Q: What does HSE06 on r2SCAN geometries give for a Ga atom (bonded to 4 O; 3.55 Å from the defect) at interstitial H (charge -1; as H on metal; nearest metals In at 1.7 Å, Zn at 2.8 Å, Ga at 3.6 Å and Ga at 3.8 Å) in low-density a-InGaZnO4 (ρ = 4.75 g/cm³) (remark: such values missed their lab check; a learned potential made the glass; usually not the lowest form at this charge)?
A: The quadrupole interaction constant C_Q of the ⁷¹Ga nucleus is 25.1 MHz.

Q: What does PBE0-D3(BJ) give for the gas-phase reaction GeCl3(iPr-amd) → GeCl3 + iPr-amd (iPr-amd: N,N'-diisopropylacetamidinato)?
A: The r_min(Ge–N), leaving ligand, reactant is 1.910 Å, the maximum Ge-N distance to the leaving ligand in the reactant is 2.084 Å, the total Wiberg-Mayer bond order to the dissociating ligand is 1.08, the Q_Bader(L), L = leaving ligand, reactant geometry is -0.39 e and the bond snapping energy (electronic, unrelaxed fragments) is 397 kJ mol⁻¹.

Task: estimate the HSE06 result for Se incorporated on the O sublattice in alpha-aluminum(III) oxide [No. 167] (charge state q = 0).
Answer: d_Se–Al (2 nearest Al) 2.14 Å, Se–Al stretching force constant for the 2 nearest Al neighbors 18.4 eV/Å², Se–Al distance (3rd to 4th nearest Al atoms) 2.23 Å and Se–Al stretching force constant for the 3rd to 4th nearest Al atoms 12.4 eV/Å²

Q: What does r2SCAN + harmonic transition-state theory give for interstitial F (F_i) diffusion in zirconium(III) nitride (ZrN) [No. 225] (exposed to F2 at 1 bar, extrapolated from infinite dilution, ignoring compound formation) (remark: not checked against measurements)?
A: The log10 permeability in atoms/(m·s) at 400 °C is 6.1 and the log10 permeability in atoms/(m·s) at 800 °C is 10.6.

Task: estimate the optB88-vdW//PBE0-D3(BJ) result for the gas-phase reaction EtCpH → cyclo[C(CH2)CH2CHCHCH] + CH3 (EtCpH: 1-ethylcyclopentadiene).
Answer: enthalpy change for the reaction at 298 K 267.5 kJ mol⁻¹

Q: What does r2SCAN+rVV10 give for rock salt AlN with In on 16.7% of the cation sites (stress-free, one quasi-random Al40In8N48 cell) (remark: this method missed its lab check)?
A: The energy relative to the wurtzite phase is 488.6 meV per formula unit.

Q: What does HSE06 on r2SCAN geometries give for a Zn atom (bonded to 4 O; 2.66 Å from the defect) at interstitial H (charge -1; as a hydroxyl; nearest metals Zn at 2.7 Å, In at 2.7 Å, In at 2.8 Å, Zn at 2.8 Å and In at 3.0 Å) in amorphous In-Zn oxide (In:Zn = 1:1) (remark: such values missed their lab check; a learned potential made the glass; it may ionize in a larger cell; metals trap two of the electrons, and in HSE06 such forms are almost never as stable as charge +1; includes a lasting rearrangement of the glass; the sign means little, as η is near 1)?
A: The ⁶⁷Zn C_Q is 26.8 MHz.

Task: estimate the B2GP-PLYP-D3(BJ)//ωB97X-D3(BJ) result for ZrI → Zr + I (gas phase) (remark: not checked against measurements; includes a large, rough spin-orbit shift; a ground state's spin is unsure; an atom's spin-orbit lowering may be too small).
Answer: D_0 3.32 eV